First-principles data

The (0001) surface of Fe6Co (R-3m) (17.0 Å film) was studied in BEEF-vdW (remark: doubtful: it includes the strain energy of another functional's geometry), where its specific surface energy equals 2.7 J/m^2.
the Ir$_{2}$Fe (100) surface (C2/m, monoclinic) (14.0 Å film) was studied in HSE06 (remark: not the ground state; doubtful: it includes the strain energy of another functional's geometry), where its specific surface energy equals 2.7 J/m^2.
the MoVTa$_{4}$ (110) surface (P4/mmm, tetragonal) (9.0 Å film) was studied in r2SCAN+SOC (remark: doubtful: it includes the strain energy of another functional's geometry), where its specific surface energy equals 2.7 J/m^2.
the Ti$_{3}$Nb$_{2}$C$_{5}$ (100) surface (C2/m, monoclinic) (8.9 Å film) was studied in r2SCAN+SOC, where its specific surface energy equals 3.9 J/m^2.